Simulation summary

According to r2SCAN+rVV10, the RuO₂/o-Hf₀.₅Zr₀.₅O₂/RuO₂ stack in short circuit ((001)-oriented Pca2_1 film, O-terminated (100) electrodes) (8 cation planes thick, ordered alloy, rutile RuO2 strained to fit the film, abrupt single-domain model, polarization counted from cubic fluorite, with 1/2 N added for each outermost cation at its top interface, polarized away from the top interface, at the interface that the polarization points away from) (remark: not checked against measurements; the film reconstructed here) has an interfacial O–Ru contact density (O in the film, Ru in the electrode) of 5.0 per nm², a minimum O(film)–Ru(electrode) interatomic distance d_min of 1.93 angstrom, a mean contact distance between the film's oxygen and the electrode's ruthenium atoms of 1.99 angstrom, an interfacial Zr–O contact density (Zr in the film, O in the electrode) of 3.8 per nm², a minimum Zr(film)–O(electrode) interatomic distance d_min of 2.16 angstrom and a mean contact distance between the film's zirconium and the electrode's oxygen atoms of 2.17 angstrom.